Simulation summary

[r²SCAN ΔSCF on r²SCAN+rVV10 geometries] α-Al2O3 (0001) (hydroxylated, bridging OH: 15.3 nm⁻²), O atom (in a molecule with no bond to the surface; bonded to C; accepting 2 H bonds from O) of intact adsorbed benzaldehyde, adsorbed at an areal density of 0.73/nm² (remark: not checked against measurements; less sure, as electrons probably drifted into a level that the hole pulls down): core-level O 1s binding-energy shift (relative to O bonded to C in gaseous benzaldehyde) = -1.11 eV, final-state (screening) part of the O 1s shift (relative to O bonded to C in gaseous benzaldehyde) = -1.12 eV
[PBEsol ΔSCF on r²SCAN geometries] amorphous SiO2 sandwiched between Mo(110) electrodes with 1.8 additional O atoms/nm², O atom (bonded to 2 Si at 1.62 Å with an angle of 126°; 3.4 Å from the defect's centre; 4.2 Å into the amorphous SiO2 from the electrode's outer plane) at interstitial F (1.7 Å into the amorphous SiO2 from the electrode's outer plane) in a stack (remark: atoms' shifts narrowly missed their lab check; one small model of the interface; the stack has a lower, rebuilt form): defect-induced shift in the O 1s binding energy of the same atom = -0.03 eV, O 1s chemical shift due to initial-state effects, relative to the same atom in the defect-free system = -0.06 eV, final-state term of ΔEB(O 1s) relative to the same atom in the defect-free model = 0.03 eV
[r²SCAN ΔSCF] amorphous In-Ga-Zn oxide (In:Ga:Zn = 1:3:6), hydroxyl's O at interstitial H (charge -1; with two electrons trapped on metals) (remark: a learned potential made the glass; without the cell's charged background, about 0.2 eV higher per unit of positive charge; some sites may ionize in a larger cell; some sites include a lasting rearrangement of the glass; most sites are probably less stable than at charge +1): mean shift in O 1s core-electron binding energy (ΔCEBE) across the 4 sites whose first coordination shell is 2 Zn, measured from the O average in the defect-free film = 0.44 eV, mean shift in O 1s core-electron binding energy (ΔCEBE) across the 4 sites whose first coordination shell is 3 Zn, measured from the O average in the defect-free film = 0.88 eV
[r²SCAN ΔSCF] amorphous oxide of In and Ga in the atomic ratio 3:1, O atom (neighbours Ga at 1.88 Å (which has 6 O), In at 2.20 Å (5 O), In at 2.25 Å (6 O), In at 2.26 Å (6 O); 2.52 Å from the defect) at interstitial H (charge -1; as H on metal; nearest metals In at 1.8 Å, In at 1.9 Å, In at 3.0 Å, In at 3.1 Å and In at 3.1 Å) (remark: not checked against measurements; a learned potential made the glass; usually not the lowest form at this charge; without the cell's charged background, about 0.2 eV higher per unit of positive charge): ΔEB(O 1s) with respect to the pristine-film O average = -0.44 eV
[PBEsol ΔSCF on r²SCAN+rVV10 geometries] hydroxylated monoclinic HfO2(-111), with 2.3 terminal OH, 2.3 bridging OH and 2.3 H2O per nm², O atom (bonded to Ru; one of 2 alike) of intact adsorbed RuO4, coverage 0.76 per nm² (remark: not checked against measurements; a bond of the surface opens; less sure, as electrons probably drifted into a level that the hole pulls down): chemical shift ΔEb of the oxygen 1s binding energy relative to oxygen bonded to ruthenium in RuO4 vapour = -3.39 eV
[r²SCAN ΔSCF on HSE06 geometries] all-amorphous Al2O3-on-InGaZnO4 stack, O atom (bonded to 3 Al at 1.78 to 1.83 Å; 5.3 Å into the amorphous Al2O3 from the interface) in a stack (remark: atoms' shifts narrowly missed their lab check; one small model of the interface): O 1s binding energy shift relative to the average inside the amorphous Al2O3 = 0.06 eV
[HSE06 ΔSCF on r²SCAN geometries] amorphous oxide of Ga and Zn in the atomic ratio 2:1, O atom (of those within 4 Å) whose 1s level changes most at an O vacancy (charge 0) (remark: not checked against measurements; a learned potential made the glass; some sites include a lasting rearrangement of the glass): avg. ΔBE(O 1s) (32 sites, vs. mean O BE of the defect-free film) = -0.16 eV, O 1s BE shift vs. the defect-free film's O mean (lowest of 32 sites) = -1.42 eV, O 1s core-level shift (CLS) from the mean O 1s BE of the defect-free film, maximum across 32 sites = 0.90 eV, O 1s XPS BE shift variability between sites (1 SD, n = 32) = 0.55 eV, O 1s core-level shift (CLS) from the mean O 1s binding energy of the defect-free film, averaged over the 11 sites with 2 Ga and 1 Zn nearest neighbours = -0.30 eV, mean shift in O 1s core-electron binding energy (ΔCEBE) across the 13 sites whose first coordination shell is 3 Ga, measured from the O average in the defect-free film = 0.05 eV
[PBEsol ΔSCF on r²SCAN+rVV10 geometries] bare Pt(111), O atom (in C5MoO5; bonded to C; O-C 1.16 Å; one of 3 alike) of reacted Mo(CO)6 (split into C5MoO5 (on Pt) and CO (on Pt)), coverage 0.94 per nm² (remark: not checked against measurements; other products may be lower): core-level shift (CLS) of O 1s, after addition of the surface's pre-adsorption work function, with respect to O bound to C in the free hexacarbonylmolybdenum(0) molecule = -2.90 eV
[PBEsol ΔSCF on r²SCAN geometries] rutile GeO2 (space group P42/mnm), As on Ge's site next to Si on Ge's site, charge -1, atom: O with 1 Si at 1.74 Å, 1 Ge at 1.88 Å and 1 As at 2.05 Å, 1.7 Å from the defect (remark: such values missed their lab check): O 1s BE shift vs. pristine crystal = -0.94 eV
[LAK ΔSCF on r²SCAN geometries] amorphous oxide of Ga and Zn in the atomic ratio 5:1, O atom (of a hydroxyl; neighbours Ga at 1.87 Å (which has 5 O), Ga at 1.94 Å (5 O); H at 0.994 Å; 0.99 Å from the defect) at interstitial H (charge +1; as a hydroxyl; nearest metals Ga at 2.4 Å, Ga at 2.4 Å, Ga at 2.6 Å, Zn at 2.7 Å and Zn at 3.1 Å) (remark: a learned potential made the glass; without the cell's charged background, about 0.2 eV higher per unit of positive charge): ΔEB(O 1s) with respect to the pristine-film O average = 1.22 eV
[HSE06 ΔSCF] SiO2 with an underlying Si3N4 layer, added O atom (bonded to 2 Si at 1.62 Å with an angle of 150°; 2.4 Å into the amorphous Si3N4 from the interface) at interstitial O (charge 0; 2.4 Å into the amorphous Si3N4 from the interface) in a stack (remark: atoms' shifts narrowly missed their lab check; one small model of the interface; atoms move off their sites; includes this model's interface dipole): O 1s BE shift (reference: mean peak position inside the amorphous SiO2, defect absent) = -0.73 eV
[HSE06 ΔSCF on r²SCAN+rVV10 geometries] β-Si3N4(0001) with 6.0 NH2 and 6.0 NH per nm², O atom (in C5H4F3O2, which has no bond to the surface; bonded to C; accepting 2 H bonds from N; one of 2 alike) of reacted trifluoroacetylacetone (enol) (split into C5H4F3O2 (with no bond to the surface) and H (on N)), coverage 0.67 per nm² (remark: not checked against measurements; other products may be lower): core-level O 1s binding-energy shift (relative to O bonded to C in gaseous Htfac) = -3.10 eV